Computed values

formula & space group & case & functional & result \\
\hline
LiBaYAs2 & I-4m2 & - & HSEsol & average volume per atom 26.8 Å^3/atom \\
NbO(PO4) & P4/n & - & r²SCAN+U & E_f -2.80 eV atom⁻¹ \\
NaNbO2F2 & P21/c & - & an optimally tuned hybrid with spin-orbit coupling & calculated energy band gap 5.95 eV \\
Cs2CdIBr3 & P21/m & - & HSE06 with spin-orbit coupling & direct–fundamental bandgap difference ΔEg in HSE06 with SOC 0.00 eV \\
IrZn2In & Cmcm & - & r2SCAN & B0 72 GPa \\
RbLi2YF6 & Pmma & - & r2SCAN & E_f -3.58 eV atom⁻¹ \\
K2ZnSi5S12 & P1 & - & r²SCAN+rVV10 & net magnetic moment μ 0.00 μB/atom \\
FeVO4·H2O & C2/c & - & r²SCAN+U & maximum altermagnetic spin splitting 0.40 eV; average altermagnetic spin splitting 0.073 eV; altermagnetic (AM) stabilisation energy ΔE = min(E_non-AM) − min(EAM) 2.1 meV per magnetic atom \\
CsAgSe & P4/nmm & - & HSEsol & calculated direct band gap 1.62 eV; mass density 6.01 g cm⁻³; formation energy with respect to competing phases 18 meV per atom \\
LiAgF2 & R-3m & - & HSE06 & net magnetic moment μ 0.00 μB/atom \\
MgTiB & P63/mmc & no spin & r2SCAN & B0 100 GPa \\
ZrSeS2 & P21/m & - & r²SCAN+rVV10 & mass density 4.37 g cm⁻³; formation energy with respect to competing phases 49 meV per atom; E_coh 5.04 eV atom⁻¹ \\